Compound, Case, Method, Remark, Binding energy (positive if bound) relative to interstitial H 5.8 Å into the Al0.25Ga0.75N (Fermi level at the VBM of Al0.25Ga0.75N) [eV], Binding energy (positive if bound) relative to interstitial H 5.8 Å into the Al0.25Ga0.75N (Fermi level at mid-gap of Al0.25Ga0.75N) [eV], Binding energy (positive if bound) relative to interstitial H 5.8 Å into the Al0.25Ga0.75N (Fermi level at the CBM of Al0.25Ga0.75N) [eV]
N dangling bond (backed by three Ga) with added H near the interface of Si3N4 on the polar faces of Al0.25Ga0.75N, "Si3N4/Al0.25Ga0.75N interface 2, nitrogen-polar (000-1) orientation of the Al0.25Ga0.75N, 1.0 Å into the Al0.25Ga0.75N", hybrid DFT (HSE06), one site in one model; a lower structure may be missing; not checked against measurements, 0.7, 2.29, 1.36